Calculated properties

We ran r²SCAN+rVV10 on trigonal ZrPt₃Se₆Te₂ (#156) and found that its cell parameter a is 3.824 Å, its c is 22.18 Å, its crystal density is 8.313 g/cm³ and its average nearest-neighbor distance ⟨dNN⟩ is 2.603 Å.